DFT results

Within rev-vdW-DF2, cyclo[CH2CHCHCHCH2CHCHCH] on the Al termination of θ-CuAl2(001) (remark: this method missed its lab check) is found to have a formation energy (against CH4(g) and H2(g)) of 7.50 eV.
Within ωB97X-D3(BJ), the reactant complex of the gas-phase insertion Pt(CH3)2(cod) + SiCl2 → Pt(SiCl2CH3)(CH3)(cod) (singlet; cod: 1,5-cyclooctadiene) is found to have an entropy at 298 K and 1 bar relative to the separated reactants of -175.8 J/(mol K) and a total Hirshfeld charge on the first reactant's atoms of 0.24 e.
The metal with the most spin at interstitial H (charge 0; with a neutral H atom or a hole on O) in amorphous indium gallium zinc oxide with an atomic ratio of In:Ga:Zn = 1:2:1 was studied in r²SCAN (remark: a learned potential made the glass; the isotropic part lacks core polarization; such forms are almost never the stable ones; some sites aren't minima in HSE06; some sites ionize in HSE06), where its isotropic ⁶⁷Zn hyperfine coupling (mean over 7 sites where that is Zn) equals -27.0 MHz, its isotropic ⁶⁷Zn hyperfine coupling (lowest of 7 sites where that is Zn) equals -51.0 MHz, its isotropic ⁶⁷Zn hyperfine coupling (highest of 7 sites where that is Zn) equals 22.0 MHz and its scatter (1σ) of the isotropic ⁶⁷Zn hyperfine coupling (over 7 sites where that is Zn) equals 25 MHz.
the reaction CH3C(CH2)CH3* → CH3C(CH)CH3* + H* on Al/Co-terminated CoAl(110) was studied in optB88-vdW//rev-vdW-DF2 (remark: not checked against measurements), where its reaction energy (each species adsorbed separately) equals -0.15 eV.
Os on Zn's site in wurtzite ZnO [P63mc] (charge +2, atom: Zn with 3 O at 1.90 Å, 5.3 Å from the defect) was studied in HSE06 ΔSCF on r2SCAN geometries (remark: such values missed their lab check, which had only other elements), where its core-level Zn 2p binding-energy shift (relative to the perfect crystal) equals 1.47 eV.
chlorine substituting for oxygen in amorphous indium gallium zinc oxide (In:Ga:Zn = 1:1:4) (charge -1, as a chloride ion, with two electrons trapped near it, with Cl bonded to Ga at 2.49 Å, Zn at 2.51 Å, Zn at 2.62 Å, In at 2.78 Å) was studied in r²SCAN (remark: a learned potential made the glass; in a larger cell the conduction band may take its electrons), where its highest harmonic wavenumber of the defect's atoms, with the host held equals 216 cm-1 and its Bader charge of that Cl equals -0.69 e.
The reaction [C7H5O2]* + Ru(EtCp)2 → EtCp* + [C7H5O2]Ru(EtCp) (Ru(EtCp)2 = bis(ethylcyclopentadienyl)ruthenium) at a full inhibitor layer of benzoic acid (bound by PhCOOH + NH2* → C7H5O2* + NH3; 4.3 per nm²), less one molecule per cell, on amorphous Si3N4 with 4.3 NH2 and 4.3 NH per nm² (1.16 nm² cell) was studied in rev-vdW-DF2//r2SCAN+rVV10 (remark: not checked against measurements; from a constrained structure, not a true saddle; its edge-sharing tetrahedra may be unusually reactive; one patch of a glass that a learned potential made; the slab has a lower form), where its transition-state energy (relative to the separated reactants) equals 6.24 eV and its activation barrier (from the adsorbed state) equals 6.95 eV.
Within optB88-vdW//rev-vdW-DF2, the reaction SiHOC(CF3)(CHC(CF3)(O))* → hfac* + SiH* on Cu(111) (hfac: hexafluoroacetylacetonate) (remark: not checked against measurements) is found to have a reaction energy (each species adsorbed separately) of 0.42 eV.
the hydrolytic cleavage of the Si–N bond of Si(OH)2-NH in the cyclic silicon nitride cluster Si(OH)2NH(SiH2NH)3 by aqueous acid (H3O⁺) (3 additional explicit water molecules, 1 M etchant, associative mechanism) was studied in PBE0-D3(BJ)/SMD//B3LYP-D4 (remark: this method missed its lab check; in ωB97M-V/SMD it lies below a neighboring minimum, so is no barrier from that side), where its Gibbs energy of the second transition state relative to the separated reactants (H transfer, 25 °C) equals 34.5 kJ/mol and its Gibbs energy of the third transition state relative to the separated reactants (Si-N breaks, 25 °C) equals 43.0 kJ/mol.
Within r2SCAN+rVV10, the etch step (*Si)2(*SiCl)SiCl + HCl(g) → (*Si)(*SiCl)SiCl2 + *SiH (HCl breaking the Si-Si back bond; biaxially strained by +2%) on chlorine-passivated Si(100)-2×1 surface with one chlorine atom on each dimer atom (in-plane cell area of 1.23 nm²) is found to have a change in the cell's outward dipole (at the transition state, from the surface before the step) of -0.04 e Å, a Hirshfeld charge of the reacting Cl atom (at the transition state) of -0.16 e, a Hirshfeld charge of the reacting H atom (at the transition state) of -0.04 e and a change in the cell's outward dipole (with the products adsorbed, from the surface before the step) of -0.01 e Å.
Within PBEsol on r2SCAN+rVV10 geometries, a t-HfO2 (101) slab in vacuum (P42/nmc, 6 cation layers) (hkl for a 3.6 × 3.6 × 5.2 Å cell, adsorbate-free, 1 Hf → Mg substitution + 1 O vacancy per 45 Å² cell, Mg in cation layer 2 (surface = 1)) (remark: not checked against measurements; the doped film is only metastable) is found to have a solution energy (taking up rock-salt MgO and giving off monoclinic HfO2) of 0.354 eV per Mg and a change on doping in the vacuum-level step (face near the dopants minus far face) of -0.62 eV.
Within optB88-vdW//rev-vdW-DF2, the reaction MoO(Cp)* → Mo(Cp)* + O* on Mo(111) (remark: this method puts whole depositions too far uphill) is found to have a reaction energy (each species adsorbed separately) of -0.34 eV.
Within r²SCAN, an O atom (neighbours Ga at 1.86 Å (which has 4 O), In at 2.05 Å (5 O), In at 2.28 Å (6 O), In at 2.57 Å (6 O); 2.08 Å from the defect) at an O vacancy (charge +2; the missing O was bonded to 2 In and 1 Ga; nearest metals In at 2.0 Å, In at 2.2 Å, Ga at 2.3 Å, In at 3.6 Å and Zn at 3.8 Å) in amorphous indium gallium zinc oxide with an atomic ratio of In:Ga:Zn = 10:1:1 (remark: not checked against measurements; a learned potential made the glass; includes a lasting rearrangement of the glass; without the cell's charged background, about 0.2 eV higher per unit of positive charge; with the core hole its sign may differ) is found to have an initial-state O 1s binding-energy shift (relative to its element's mean in the defect-free film) of 0.49 eV and an initial-state O 1s binding-energy shift (relative to the same atom without the defect) of 0.76 eV.
the gas-phase reaction B(allyl)Me2 → BMe2 + allyl was studied in a collision-limit estimate on CCSD(T)//PBE0-D3(BJ) (remark: not checked against measurements; the program warned about an electronic state), where its log10 of an upper bound on the high-pressure rate constant in s⁻¹ (200 °C) equals -21.4, its log10 of an upper bound on the high-pressure rate constant in s⁻¹ (300 °C) equals -14.3 and its log10 of an upper bound on the high-pressure rate constant in s⁻¹ (400 °C) equals -9.4.
one Ru interstitial in carbon-doped oxide (SiCOH) with one in four bridges being CH2 (defect charge 0, energetically preferred site of each cell, arithmetic mean over cells) was studied in r²SCAN (remark: not checked against measurements; the glass is a bond-switching model), where its solution energy (against bulk Ru) equals 4.31 eV and its solution energy (against a free Ru atom) equals -1.96 eV.
Within r2SCAN+rVV10, a top Zr atom (originally bonded to already come out onto the surface, 6.4 Å from its site, and has 6 F) carrying 3 HCOO (the surface has 3 F fewer) on F-terminated m-ZrO2(-111) (18.0 F nm⁻²) (for a reconstructed variant of the surface, lateral cell area 1.33 nm²) (remark: includes a rearrangement of the surface; the surface has many rebuilt forms, and lower ones may exist; the surface is metastable, as it has a lower form) is found to have a Bader charge of the Zr atom of 2.82 e, a total Bader charge of the ligands of -1.96 e, an outward displacement of the Zr atom of -1.10 Å, a length of the Zr atom's shortest bond to the surface of 2.15 Å and a number of the Zr atom's remaining bonds to the surface of 3.
Within B2GP-PLYP-D3(BJ)//ωB97X-D3(BJ), the gas-phase dissociative electron attachment e⁻ + SiH3(OAc) → SiH3 + OAc⁻ (remark: not checked against measurements) is found to have a thermochemical threshold energy at 0 K of 1.67 eV.
Within scalar-relativistic r2SCAN, the isolated neutral W–Au diatomic system (lowest electronic state obtained, classical binary collision, repulsive part of the potential only, gold on tungsten at rest, incident energy in the lab frame) (remark: not checked against measurements) is found to have a nuclear stopping cross section (at 207 eV) of 567 eV Å², a nuclear stopping cross section (at 621 eV) of 1140 eV Å², a nuclear stopping cross section (at 2071 eV) of 2300 eV Å² and a nuclear stopping cross section (at 6214 eV) of 4060 eV Å².
A Si atom (bonded to 4 N) of gaseous tetrakis(isocyanato)silane (Si(NCO)4) (molecule in vacuo) was studied in PBEsol ΔSCF on r2SCAN+rVV10 geometries, where its core-level Si 2p3/2 binding energy (from the vacuum level, calibrated to one measured line) equals 109.56 eV and its core-level Si 2p3/2 binding-energy shift (relative to Si bonded to 4 H in gaseous SiH4) equals 2.46 eV.
Within PBE0-D3(BJ)/SMD//B3LYP-D4, wet-chemical oxidation by aqueous HO2⁻ of the Ge-H bond in GeF3-H (explicit solvation by 3 extra waters, 1 molar etchant, oxidation in more than one elementary step) (remark: this method missed its lab check; ωB97M-V's barriers for Ge and SiGe are far above those from measured etch rates) is found to have a Gibbs energy barrier at 25 °C (largest rise from the reactants or any minimum reached first, even off the path) of 103.7 kJ/mol and a log10 of the Eyring rate per bond in s⁻¹ (25 °C, 1 mol/L of etchant) of -5.4.
an isolated pair of neutral Cu atoms (lowest electronic state found) was studied in scalar-relativistic r2SCAN, where its energy of the next electron configuration found above the lowest (1.2 Å apart) equals 0.29 eV, its energy of the next electron configuration found above the lowest (1.3 Å apart) equals 0.56 eV and its energy of the next electron configuration found above the lowest (1.4 Å apart) equals 0.94 eV.
The reaction O-AlCl2* + NH3 → O-AlCl(NH2)* + HCl (co-reactant's ligand exchange; following O-H* + AlCl3 → O-AlCl2* + HCl; the grafted Al is bonded to one O and one OH of the surface) on hydroxylated α-cristobalite SiO2(101) with 4.9 single silanols per nm² (surface supercell of 1.63 nm²) was studied in rev-vdW-DF2//r2SCAN+rVV10 (remark: r2SCAN+rVV10 missed its lab check on barriers; a higher saddle may lie on the way; no saddle was found), where its activation barrier (from the adsorbed state) equals 1.54 eV.
the unimolecular decomposition of CoBr(CO)(g) to Co(CO)(g) and Br(g) was studied in ωB97M-V//ωB97X-D3(BJ) (remark: not checked against measurements; spin-contaminated), where its bond dissociation energy at 0 K equals 4.10 eV.
Within a mean-field microkinetic model on rev-vdW-DF2 (worse than guessing on published processes), thermal-mode ALD of MoSi2, step 1 Mo(C6H6)2, step 2 SiH3N(CH3)2, on the Si-terminated tetragonal MoSi2(112) growth surface (doses: 10 Pa for 2 s then 100 Pa for 10 s, with 5 s purges) (remark: this model missed its lab check; the model has no sink for the precursor's carbon, so any that stays limits growth; saturation is unsure, as dense layers rebuild the surface; self-limited growth, with solid SiC favoured) is found to have a net Mo growth per cycle (300 °C) of 0.20 atoms/nm², a net Si growth per cycle (300 °C) of 0.39 atoms/nm², a net Mo growth per cycle (400 °C) of 2.6 atoms/nm² and a net Si growth per cycle (400 °C) of 5.3 atoms/nm².